DFT results

breithauptite (NiSb) (space group P63/mmc), (0001) surface, ending in half a plane of Sb over Ni by r²SCAN -> electron work function 4.87 eV
hexagonal La3PdAl3Ge2 (0001) surface (space group P-62m), outermost layer Al3Ge2, subsurface La3Pd by r²SCAN -> electron work function 4.82 eV
monoclinic Ca2Pt2Al (0 0 1) surface (space group C2/c), outermost layer a half layer of Al, subsurface Ca by r²SCAN -> electron work function 3.09 eV
orthorhombic Y4RhPt3 (0 1 1) surface (space group Pmm2), outermost layer Pt, subsurface Y, Y and Rh by r²SCAN -> electron work function 3.37 eV